First-principles data

1. Au2CuAlTe4 in Fmm2: rev-vdW-DF2 D(E) averaged from about 0.4 eV below to about 0.4 eV above E_F 0.500 states/eV per atom
2. tetragonal FeRh₂In in P4/mmm, tetragonal, spins parallel: r²SCAN D(E) averaged from about 0.4 eV below to about 0.4 eV above E_F 0.556 states/eV per atom, spin polarisation in the vicinity of the Fermi level -50.79 %, largest atomic spin magnetic moment 3.405 μ_B
3. tetragonal Zr₂MnCu in P4/mmm, tetragonal, P4/mmm order with 33% unlike pairs: WC D(E) averaged from about 0.4 eV below to about 0.4 eV above E_F 0.922 states/eV per atom
4. Cr2Cu2SbS6 in C2/m, spins up-up-down: GGA-PBEsol D(E) averaged from about 0.4 eV below to about 0.4 eV above E_F 0.194 states/eV per atom, spin polarisation in the vicinity of the Fermi level 9.72 %, largest atomic spin magnetic moment 2.427 μ_B, ΔE relative to the FM-initialised state 123.9 meV per Cr atom
5. trigonal Ti₄S₂Se₅Te in P3m1, trigonal: optPBE-vdW D(E) averaged from about 0.4 eV below to about 0.4 eV above E_F 0.434 states/eV per atom
6. Co9InSn2 in P-3m1: GGA-PBEsol D(E) averaged from about 0.4 eV below to about 0.4 eV above E_F 1.334 states/eV per atom, spin polarisation in the vicinity of the Fermi level -68.22 %, largest atomic spin magnetic moment 1.710 μ_B
7. Hf10Ga6N in P-31m, +1.5% shear strain between [11-20] and [1-100]: GGA-PBEsol D(E) averaged from about 0.4 eV below to about 0.4 eV above E_F 0.676 states/eV per atom, strain energy E_s 0.844 meV/atom, τ 1.064 GPa
8. orthorhombic Mo₃VTe₈ in Imm2, orthorhombic: rev-vdW-DF2 D(E) averaged from about 0.4 eV below to about 0.4 eV above E_F 0.391 states/eV per atom
9. monoclinic Cu₃AsS₄ in Pc, monoclinic: r²SCAN D(E) averaged from about 0.4 eV below to about 0.4 eV above E_F 0.593 states/eV per atom, configurational energy (I-42m ordering taken as zero) 62.18 meV/atom
10. triclinic Hf₂Nb₇C₆ in P1, triclinic: r²SCAN D(E) averaged from about 0.4 eV below to about 0.4 eV above E_F 0.304 states/eV per atom
11. tetragonal Ag₂CuNTe₄ in P-42c, tetragonal: HSE D(E) averaged from about 0.4 eV below to about 0.4 eV above E_F 0.251 states/eV per atom
12. tetragonal TiMoWO₉ in P4mm, tetragonal: HISS D(E) averaged from about 0.4 eV below to about 0.4 eV above E_F 0.140 states/eV per atom, spin polarisation in the vicinity of the Fermi level -91.91 %, largest atomic spin magnetic moment 0.693 μ_B
13. monoclinic Y₂Ni₆AlTl₃ in C2/m, monoclinic, +3% biaxial strain in the (100) plane: MS0 D(E) averaged from about 0.4 eV below to about 0.4 eV above E_F 0.816 states/eV per atom
14. monoclinic CoPt₂Ni₈ in C2/m, monoclinic: r²SCAN D(E) averaged from about 0.4 eV below to about 0.4 eV above E_F 1.058 states/eV per atom, spin polarisation in the vicinity of the Fermi level -70.44 %, largest atomic spin magnetic moment 2.099 μ_B
15. ZnRhF6 in R-3: optPBE-vdW D(E) averaged from about 0.4 eV below to about 0.4 eV above E_F 0.625 states/eV per atom, spin polarisation in the vicinity of the Fermi level -55.82 %, largest atomic spin magnetic moment 0.651 μ_B
16. tetragonal BaLa₅O₈ in I-4, tetragonal: r2SCAN+D4 D(E) averaged from about 0.4 eV below to about 0.4 eV above E_F 0.461 states/eV per atom
17. monoclinic SnTiSe₄ in C2, monoclinic: r2SCAN+D3(BJ) D(E) averaged from about 0.4 eV below to about 0.4 eV above E_F 0.233 states/eV per atom
18. trigonal NbPt₃S₈ in P-3m1, trigonal: v2-sregTM D(E) averaged from about 0.4 eV below to about 0.4 eV above E_F 0.189 states/eV per atom
19. TaMo4S6Se4 in P3m1: LAK D(E) averaged from about 0.4 eV below to about 0.4 eV above E_F 0.463 states/eV per atom
20. trigonal Ti₆O in P-31c, trigonal, +2% biaxial strain in the (0001) plane, other dimensions held: GGA-PBEsol D(E) averaged from about 0.4 eV below to about 0.4 eV above E_F 0.891 states/eV per atom, strain energy E_s 11.40 meV/atom, average in-plane stress (σ_xx + σ_yy)/2 (tensile > 0) 6.080 GPa
21. triclinic InSbTe₄ in P-1, triclinic: PBEsol+D3(BJ) D(E) averaged from about 0.4 eV below to about 0.4 eV above E_F 0.573 states/eV per atom
22. triclinic Ta₂P₂SO in P-1, triclinic: r²SCAN D(E) averaged from about 0.4 eV below to about 0.4 eV above E_F 0.307 states/eV per atom
23. Ta2NbWSe8 in Pmm2, +4.5% biaxial strain in the (010) plane: HSE D(E) averaged from about 0.4 eV below to about 0.4 eV above E_F 0.392 states/eV per atom
24. monoclinic Sr₃Cd₂SnGe in C2/m, monoclinic: r²SCAN D(E) averaged from about 0.4 eV below to about 0.4 eV above E_F 0.475 states/eV per atom, configurational energy (Imm2 ordering taken as zero) -3.281 meV/atom
25. C10H4Bi2S2 in P21/c: r2SCAN+D4 D(E) averaged from about 0.4 eV below to about 0.4 eV above E_F 0.093 states/eV per atom
26. hexagonal NdRh₆Ge₄ in P-6m2, hexagonal, at 8 GPa: GGA-PBEsol D(E) averaged from about 0.4 eV below to about 0.4 eV above E_F 0.396 states/eV per atom
27. orthorhombic MnFe₁₄Al in Cmmm, orthorhombic, +1.5% uniaxial strain along [001]: GGA-PBEsol D(E) averaged from about 0.4 eV below to about 0.4 eV above E_F 1.041 states/eV per atom, spin polarisation in the vicinity of the Fermi level 24.65 %, largest atomic spin magnetic moment 2.192 μ_B, strain energy E_s 1.984 meV/atom, uniaxial normal stress (compression negative) 3.986 GPa
28. trigonal Mn₃NbZn₈ in P3m1, trigonal, at 15 GPa: r²SCAN D(E) averaged from about 0.4 eV below to about 0.4 eV above E_F 0.430 states/eV per atom, spin polarisation in the vicinity of the Fermi level -32.79 %, largest atomic spin magnetic moment 3.792 μ_B
29. tetragonal LaFe₄Al₈ in I4/mmm, tetragonal: r2SCAN+rVV10 D(E) averaged from about 0.4 eV below to about 0.4 eV above E_F 0.514 states/eV per atom, spin polarisation in the vicinity of the Fermi level -41.07 %, largest atomic spin magnetic moment 2.093 μ_B
30. Nb2V2Pt in Cm: AM05 D(E) averaged from about 0.4 eV below to about 0.4 eV above E_F 1.167 states/eV per atom
31. trigonal TaMo₃S₇Te in P3m1, trigonal, +6.75% shear strain between [11-20] and [1-100]: optB88-vdW D(E) averaged from about 0.4 eV below to about 0.4 eV above E_F 0.230 states/eV per atom
32. orthorhombic Mn₃Al₅ in Cmmm, orthorhombic, -0.75% biaxial strain in the (001) plane: GGA-PBEsol D(E) averaged from about 0.4 eV below to about 0.4 eV above E_F 0.551 states/eV per atom, largest atomic spin magnetic moment 2.263 μ_B, strain energy E_s 1.052 meV/atom, average in-plane stress (σ_xx + σ_yy)/2 (tensile > 0) -1.556 GPa